Formula & Space group & Theory & Density [g/cm³] & Energy above competing phases [meV/atom] & Cohesive energy [eV/atom] \\
\hline
BaZrN2 & P4/nmm & r2SCAN meta-GGA & 5.83 & -136 & 5.86 \\